DFT results

r²SCAN run on SrPd2P4 (I4/mmm, no. 139) finished: volume = 19 Å³ per atom
TM run on PbZn3Se4 (P-43m, no. 215), on the lattice of PbZn3S4 finished: calculated smallest direct gap = 1.360 eV